Calculated properties

hybrid DFT (HSE06) gives Zn at the Al position (next to 4 P) in Al4NP3 [Amm2] (1 in 24) a computed E_gap (HOMO-LUMO) of 0.000 eV.

r²SCAN+SOC predicts that the (010) surface of NbPtGe [P21/m] (5.8 Å film) has a D(E) averaged from about 0.2 eV below to about 0.2 eV above EF of 0.787 states/eV per atom.